DFT results

HSE06 gives YLuPAsO8 (space group #119) a calculated minimum direct energy gap of 6.423 eV.
r2SCAN predicts that In3AlSbAs3 (space group #160) has a calculated minimum direct energy gap of 0.250 eV.